Calculated properties

Q: What does r²SCAN give for polar orthorhombic (Pca21) Hf0.5Zr0.5O2 with Ce on 6.25% of the cation sites ((111) film, +1% biaxial strain, Hf15Zr15Ce2O64 SQS cell, homogeneous polarization switching with polar and spacer layers interchanged) (remark: the same calculation in r2SCAN+rVV10 missed its lab check; another path to the same state is lower; real films switch at far lower fields)?
A: The intrinsic coercive field from the path's steepest slope (forward) is 11.4 MV/cm and the intrinsic coercive field from the path's steepest slope (backward) is 11.3 MV/cm.

Task: estimate the GGA-PBEsol result for polar orthorhombic (Pca21) ZrO2 with Dy on 6.25% of the cation sites and compensating vacancies on 1.56% of the O sites (stress-free, one quasi-random Zr30Dy2O63 cell, uniform polarization reversal through the tetragonal structure) (remark: the same calculation in r2SCAN+rVV10 missed its lab check; real films switch at far lower fields).
Answer: intrinsic coercive field from the path's steepest slope (forward) 7.4 MV/cm and intrinsic coercive field from the path's steepest slope (backward) 5.6 MV/cm

Q: What does GGA-PBEsol give for HfO2:(Al,Nb) in the polar Pca2₁ phase, on 3.12% and 3.12% of cation sites respectively (0 GPa, one Hf30AlNbO64 quasirandom supercell, spatially uniform +P to −P switching, cross-plane oxygen motion through Pbcm) (remark: the same calculation in r2SCAN+rVV10 missed its lab check; real films switch at far lower fields)?
A: The intrinsic coercive field from the path's steepest slope (forward) is 16.5 MV/cm and the intrinsic coercive field from the path's steepest slope (backward) is 16.1 MV/cm.

Task: estimate the GGA-PBEsol result for ZrO2:(In,Nb) in the polar Pca2₁ phase, on 6.25% and 6.25% of cation sites respectively (fully relaxed, one Zr28In2Nb2O64 SQS, uniform switching through the tetragonal P4_2/nmc structure) (remark: the same calculation in r2SCAN+rVV10 missed its lab check; real films switch at far lower fields).
Answer: intrinsic coercive field from the path's steepest slope (forward) 9.6 MV/cm and intrinsic coercive field from the path's steepest slope (backward) 10.2 MV/cm

Q: What does r²SCAN give for Hf0.5Zr0.5O2:Ca (Pca2₁, 3.12% cation-site substitution, 1.56% of O sites vacant for charge balance) ((001) film, -2% biaxial strain, Zr16Hf15CaO63 SQS cell, homogeneous polarization switching with polar and spacer layers interchanged) (remark: the same calculation in r2SCAN+rVV10 missed its lab check; real films switch at far lower fields)?
A: The intrinsic coercive field from the path's steepest slope (forward) is 10.6 MV/cm and the intrinsic coercive field from the path's steepest slope (backward) is 10.3 MV/cm.

Q: What does GGA-PBEsol give for polar orthorhombic (Pca21) ZrO2 with Ge on 6.25% of the cation sites ((001)-oriented film at -1% epitaxial strain, biaxial, one Zr30Ge2O64 special quasirandom structure, uniform switching through the t-phase) (remark: the same calculation in r2SCAN+rVV10 missed its lab check; real films switch at far lower fields)?
A: The intrinsic coercive field from the path's steepest slope (forward) is 9.4 MV/cm and the intrinsic coercive field from the path's steepest slope (backward) is 7.2 MV/cm.

Task: estimate the r²SCAN result for polar orthorhombic (Pca21) Hf0.5Zr0.5O2 with Ti on 6.25% of the cation sites ((111) film, +2% biaxial strain, Hf15Zr15Ti2O64 SQS cell, homogeneous polarization switching with polar and spacer layers interchanged) (remark: the same calculation in r2SCAN+rVV10 missed its lab check; another path to the same state is lower; real films switch at far lower fields).
Answer: intrinsic coercive field from the path's steepest slope (forward) 7.3 MV/cm and intrinsic coercive field from the path's steepest slope (backward) 7.4 MV/cm

Task: estimate the GGA-PBEsol result for Zn-substituted wurtzite AlN, 18.8% on cation sites, with 6.25% of N sites vacant to compensate (zero stress, one Al39Zn9N45 SQS supercell, coherent switching path through the planar layered-hexagonal structure) (remark: the same calculation in r2SCAN+rVV10 missed its lab check; real films switch at far lower fields).
Answer: intrinsic coercive field from the path's steepest slope (forward) 24.5 MV/cm and intrinsic coercive field from the path's steepest slope (backward) 22.9 MV/cm

Task: estimate the r²SCAN result for wurtzite AlN with substitutional Mg (2.08% of cations) and substitutional O (2.08% of anions) (zero stress, one Al47MgN47O SQS supercell, coherent switching path through the planar layered-hexagonal structure) (remark: the same calculation in r2SCAN+rVV10 missed its lab check; real films switch at far lower fields).
Answer: intrinsic coercive field from the path's steepest slope (forward) 31.2 MV/cm and intrinsic coercive field from the path's steepest slope (backward) 31.2 MV/cm

Q: What does LDA give for wz-ZnO with a cation-site Mg concentration of 16.7% (uniform switching path through layered-hexagonal, (0001) film, ε_biax = +3%, one quasirandom Zn40Mg8O48 cell) (remark: the same calculation in r2SCAN+rVV10 missed its lab check; real films switch at far lower fields)?
A: The intrinsic coercive field from the path's steepest slope (forward) is 13.4 MV/cm and the intrinsic coercive field from the path's steepest slope (backward) is 13.4 MV/cm.

Q: What does r²SCAN give for HfO2:Sr (Pca2₁, 3.12% cation-site substitution, 1.56% of O sites vacant for charge balance) (biaxially strained (-2%) (001) film, single Hf31SrO63 SQS, coherent polarization reversal, O-crossing path through Pbcm (cation planes traversed)) (remark: the same calculation in r2SCAN+rVV10 missed its lab check; real films switch at far lower fields)?
A: The intrinsic coercive field from the path's steepest slope (forward) is 22.0 MV/cm and the intrinsic coercive field from the path's steepest slope (backward) is 21.8 MV/cm.

Q: What does r²SCAN give for orthorhombic Pca2₁ Hf0.5Zr0.5O2 ((001) film, +3% biaxial strain, Hf16Zr16O64 SQS cell, homogeneous polarization switching with polar and spacer layers interchanged) (remark: the same calculation in r2SCAN+rVV10 missed its lab check; real films switch at far lower fields)?
A: The intrinsic coercive field from the path's steepest slope (forward) is 30.5 MV/cm and the intrinsic coercive field from the path's steepest slope (backward) is 33.2 MV/cm.